DFT results

Crystal & Space group & Method & Remark & ΔE_mix vs. Pm-3m Rb3KH4 and Pm-3m Cs3KH4 [meV per atom] \\
\hline
Cs2RbKH4 & P4/mmm & HSE06 & doubtful: the cell and its end members may not have kept one structure & 7.219 \\